distorted form of the adsorbate-free c-TaN(100) surface, surface N atom (bonded to 5 Ta, and to Ti of the adsorbate; 0.6 Å below the adsorbate-free surface's top heavy atom) beside intact adsorbed Ti(OiPr)4, coverage 0.65 per nm² by r2SCAN+rVV10 (remark: the thin slab distorts; the surface is metastable, as it has a lower form) => smallest bond length d(N–Ta) 2.16 Å, length of the longest nitrogen–tantalum bond 2.24 Å, length of the N-Ti bond to the adsorbed species 2.00 Å